optPBE-vdW predicts that Ni5CuAl4 [P4/mmm] (remark: doubtful) has an average DOS within approximately ±0.2 eV of the Fermi level of 0.476 states/eV per atom.

HSEsol gives the (010) orthorhombic ordered Hf₀.₅Zr₁.₅N surface [Amm2] (15.2 Å thick) an average DOS within approximately ±0.2 eV of the Fermi level of 0.435 states/eV per atom.

LDA gives the (100) tetragonal PtNi₂Ga surface [I4̄m2] (5.6 Å thick) an average DOS within approximately ±0.2 eV of the Fermi level of 1.309 states/eV per atom.

GGA-PBEsol gives a (0001) thin film of TiCo₃ (≈8-Å-thick layer) an average DOS within approximately ±0.2 eV of the Fermi level of 1.111 states/eV per atom, a spin polarization near EF of -52.62 % and a largest local magnetic moment (spin contribution) of 1.367 μ_B.

HSE predicts that a (110) thin film of Sr₂Cu (≈8-Å-thick layer) has an average DOS within approximately ±0.2 eV of the Fermi level of 0.778 states/eV per atom.

LDA predicts that the (100) surface of Ti3Zn2Ga [Cmmm] (5.9 Å film) has an average DOS within approximately ±0.2 eV of the Fermi level of 1.311 states/eV per atom.

r²SCAN gives a (110) film of Hf3RuZn2 (about 9 Å thick, with Mn for the outermost Ru) an average DOS within approximately ±0.2 eV of the Fermi level of 0.842 states/eV per atom.

r²SCAN predicts that the (11-20) surface of SrNi2Ge [R-3m] (6.1 Å film) has an average DOS within approximately ±0.2 eV of the Fermi level of 0.686 states/eV per atom.

HSE gives the (112̄0) rhombohedral CoCuAl₃ surface [R3m] (4.1 Å thick) an average DOS within approximately ±0.2 eV of the Fermi level of 0.244 states/eV per atom, a spin polarization near EF of 2.87 % and a largest local magnetic moment (spin contribution) of 2.005 μ_B.

GGA-PBEsol gives the (100) orthorhombic Ti₂BN surface [Cmcm] (6.2 Å thick) an average DOS within approximately ±0.2 eV of the Fermi level of 0.576 states/eV per atom.

HISS predicts that a sheet of HfTaSe2Te2 [C2/m] (2 layers) (remark: doubtful) has an average DOS within approximately ±0.2 eV of the Fermi level of 0.364 states/eV per atom.

LDA gives the (10-11) surface of Sr6Pt2Pd [P-31m] (14.1 Å film) an average DOS within approximately ±0.2 eV of the Fermi level of 0.539 states/eV per atom.

r2SCAN+SOC predicts that the (001) orthorhombic Nb₅Ru₆Pt surface [Immm] (19.0 Å thick) has an average DOS within approximately ±0.2 eV of the Fermi level of 0.628 states/eV per atom.

WC gives the (100) orthorhombic Ca₂Cu₃O₅ surface [Cmmm] (5.8 Å thick) an average DOS within approximately ±0.2 eV of the Fermi level of 0.360 states/eV per atom.

optB88-vdW predicts that the (110) surface of Mo2RuCu [P4mm] (6.7 Å film) has an average DOS within approximately ±0.2 eV of the Fermi level of 1.131 states/eV per atom.

GGA-PBEsol gives the (110) surface of AuSn4Sb2 [C2/m] (7.9 Å film) an average DOS within approximately ±0.2 eV of the Fermi level of 0.334 states/eV per atom.

r2SCAN+SOC predicts that the (010) orthorhombic Mg₃LaY₂Ir₃ surface [Amm2] (12.5 Å thick) has an average DOS within approximately ±0.2 eV of the Fermi level of 0.427 states/eV per atom.

TM gives a (100) thin film of MoCo₂Pt (t ≈ 7 Å, outermost Co atoms replaced with Ni) an average DOS within approximately ±0.2 eV of the Fermi level of 0.993 states/eV per atom, a spin polarization near EF of -4.64 % and a largest local magnetic moment (spin contribution) of 1.193 μ_B.

r²SCAN predicts that the (010) orthorhombic Pd₂PtGe₂ surface [Cmc2₁] (6.8 Å thick) has an average DOS within approximately ±0.2 eV of the Fermi level of 0.355 states/eV per atom.

GGA-PBEsol predicts that hexagonal WNi₂ [P6/mmm] has an average DOS within approximately ±0.2 eV of the Fermi level of 0.764 states/eV per atom, an average Fermi velocity of 4.343 10⁵ m/s, an isotropic shear modulus μ (Hill approximation) of 111.7 GPa, an E_VRH of 295.9 GPa, a single-crystal elastic constant C11 of 466.6 GPa and a single-crystal elastic constant C12 of 223.7 GPa.

HSE predicts that the (100) tetragonal Mg₂ScZn surface [I4/mmm] (9.0 Å thick) has an average DOS within approximately ±0.2 eV of the Fermi level of 0.479 states/eV per atom.

GGA-PBEsol predicts that the (110) tetragonal Ti₃Ni₂ surface [P4/mmm] (6.3 Å thick) (remark: doubtful) has an average DOS within approximately ±0.2 eV of the Fermi level of 1.377 states/eV per atom.

GGA-PBEsol predicts that the (11-20) surface of VTa2NbC4 [R-3m] (7.7 Å film) has an average DOS within approximately ±0.2 eV of the Fermi level of 0.603 states/eV per atom.

r2SCAN+D3(BJ) gives Ru2RhAl3 [P4/mmm] an average DOS within approximately ±0.2 eV of the Fermi level of 0.592 states/eV per atom.